{"formula": "free pair of neutral lanthanum and rhenium atoms", "case": "lowest electronic state found, relative to the separate atoms", "xc": "scalar-relativistic Hartree-Fock", "remark": "not checked against measurements", "pair potential V(r) at r = 0.9 Å [eV]": 518.1, "pair potential V(r) at r = 1 Å [eV]": 325.7}
{"formula": "an isolated pair of neutral Os and Ir atoms", "case": "lowest electronic state found, relative to the separate atoms", "xc": "scalar-relativistic r²SCAN", "remark": "not checked against measurements; lacks spin-orbit coupling, which matters here", "pair potential V(r) at r = 1.1 Å [eV]": 180.6, "pair potential V(r) at r = 1.2 Å [eV]": 108.5, "pair potential V(r) at r = 1.3 Å [eV]": 63.84, "pair potential V(r) at r = 1.4 Å [eV]": 36.40, "pair potential V(r) at r = 1.5 Å [eV]": 19.59, "pair potential V(r) at r = 1.6 Å [eV]": 9.392}
{"formula": "free pair of neutral hafnium and thallium atoms", "case": "lowest electronic state found, relative to the separate atoms", "xc": "scalar-relativistic CCSD(T)", "remark": "not checked against measurements", "pair potential V(r) at r = 0.9 Å [eV]": 526.9, "pair potential V(r) at r = 1 Å [eV]": 326.4, "pair potential V(r) at r = 1.1 Å [eV]": 208.0}